Q: What does WC give for a neutral $\mathrm{Li_{i}}$ center in monoclinic Na$_{2}$Li$_{2}$ZrO$_{4}$ (space group C2/m) (27-atom simulation cell)?
A: The theoretical largest energy gap near the Fermi level is 2.769 eV and the theoretical E$_{LUMO}$ − E$_{HOMO}$ is 0.000 eV.